Calculated properties

## Hf4Nb2Al3C3 (space group C2/c, No. 15)
HSE06 results
N(E) within ~0.4 eV of EF: 0.278 states/eV per atom

## Sc9Hf6As2N10 (space group Cm, No. 8), far pair
r2SCAN+SOC results
N(E) within ~0.4 eV of EF: 0.312 states/eV per atom

## δ-Al3Ni2
LDA results
calculated bandgap: 0.00 eV

## MgBeSn2As4 (space group I-4, No. 82), strontium-on-magnesium substitution, 1 in 4
PBEsol results
energy of substitution: 0.49 eV

## BaCu2O2 (space group I41/amd, No. 141)
r²SCAN results
lowest photon energy hν with α ≥ 10 μm⁻¹: 2.752 eV
reflectance R at λ = 589 nm: 20.62 %
n at 589 nm: 2.659
extinction coefficient at 589 nm: 0.103
n at 193 nm: 1.732
extinction coefficient at 193 nm: 0.917

## CuIn2Se3Cl (space group P1, No. 1), neutral indium monovacancy (site 2 of 2), 35-atom cell
HSE06 results
calculated ε(lowest unoccupied) − ε(highest occupied): 1.099 eV
net spin magnetization integrated over the cell: 1 Bohr magnetons
largest local spin magnetic moment μ_spin: 0.326 Bohr magnetons

## Pt4Ag(001) surface (space group C2/m, No. 12), 6.0 Å film
LDA results
workfunction: 6.31 eV

## Bi2Se3O10 (space group C2/c), As substituting for Se (3-fold site), 1 in 6
PBEsol results
energy of substitution: 0.00 eV